Computed values

We ran PW91 on Ni₃PtGeSi₃ (space group Pm) and found that its computed band gap is 0.0 eV. When CdCu₂Eu₂ (space group P4/mbm) is calculated with PBE+U, the formation energy from the elements is -0.2 eV per atom. When wurtzite magnesium telluride (+1% biaxial strain in the (0001) plane, other dimensions held) is calculated with DFT-PBE, the mean NN distance is 2.837 angstrom, the shortest Mg–neighbor distance in the first coordination shell is 2.837 angstrom and the maximum first-shell bond length around magnesium is 2.838 angstrom. When WSnO₅ (space group Pmn2₁) (-3.6% uniaxial strain along [001]) is calculated with PET-OMat-S (machine-learned potential), the volume per atom is 14 Å^3/atom. When BST 50/50 (space group Amm2) (-1.5% biaxial strain in the (001) plane) is calculated with DFT-PBE (remark: doubtful), the hole effective mass mh* harmonically averaged over directions is 1.332 m₀. When tetragonal PdBi₂ is calculated with r2SCAN+D3(BJ), the electronic density of states near the Fermi level (within about 0.2 eV) is 0.413 states/eV per atom, the Fermi-surface average of vF is 8.671 10⁵ m/s and the ΔE relative to C2/m is 41.63 meV atom⁻¹. When Cu2InAlO4 (space group C2/m) is calculated with DFT-r2SCAN, the formation energy from the elements is -1.7 eV per atom. We ran PBEsol+D3 on Al₂Ga₂P₃As (space group Amm2) (+2.4% uniaxial strain along [010]) and found that its strain energy Es is 4.354 meV atom⁻¹ and its uniaxial stress (+ tensile, − compressive) is 2.792 GPa.